{"compound": "intermetallic FeCo5Mg2", "space_group": "#139", "method": "GGA-PBEsol", "theoretical band gap [eV]": 0.00}
{"compound": "LiCaLuF6 (lithium calcium lutetium fluoride)", "space_group": "#143", "system": "+1.6% [1-100] uniaxial strain", "method": "RS-DDH", "theoretical smallest direct gap [eV]": 12.42}
{"compound": "BaAgAuSiTe3Se", "space_group": "P1", "method": "WC", "electron effective mass [electron masses]": 0.40}
{"compound": "PdAgCuO4 (palladium silver copper oxide)", "space_group": "#74", "method": "BLYP", "density of states within about 0.4 eV of the Fermi level [states/eV per atom]": 0.485}
{"compound": "As2Ba4NPZn2", "space_group": "#6", "method": "r²SCAN", "remark": "doubtful", "electron effective mass [electron masses]": 0.33}
{"compound": "Br2Cl4Ti3", "space_group": "#156", "system": "fixed Zr3Br2Cl4 cell", "method": "HSEsol", "theoretical smallest direct gap [eV]": 0.538}
{"compound": "InLiNaS4Sb", "space_group": "#10", "method": "HSE", "theoretical smallest direct gap [eV]": 2.165, "hole mass (harmonic mean over directions) [m_e]": 0.575}
{"compound": "Ta2W3", "space_group": "R-3m", "method": "LAK", "density of states within about 0.2 eV of the Fermi level [states/eV per atom]": 0.586}
{"compound": "ordered MoSe0.75Te1.25", "system": "2D slab", "method": "r²SCAN+rVV10", "density of states within about 0.2 eV of the Fermi level [states/eV per atom]": 0.206}
{"compound": "ordered Ga0.125Al0.875As", "space_group": "#25", "method": "HSE", "theoretical band gap [eV]": 2.10}
{"compound": "S5TeTiW2", "space_group": "#8", "system": "-1% isotropic strain within the (001) plane", "method": "r²SCAN+D3(BJ)", "theoretical band gap [eV]": 0.32}
{"compound": "InAl5P2As4", "space_group": "Cm", "method": "WC", "remark": "doubtful: it includes the strain energy of another functional's geometry", "formation energy [eV per atom]": -0.44}